Calculated properties

Formula & Space group & Theory & Magnetization M [μ_B/atom] \\
\hline
Sc6CdTe2 & P-62m & r2SCAN+rVV10 & 0.00 \\